Computed values

PBEsol predicts that TbAl4 (space group Imma, no. 74) (-3% biaxial strain in the (001) plane, other dimensions held) has a total magnetic moment per atom of 1.15 Bohr magnetons per atom. PBE gives WNbMo2 (space group C2/m, no. 12) a DOS near EF (about ±0.2 eV) of 0.453 states/eV per atom and a Fermi-surface average of vF of 7.439 10⁵ m/s.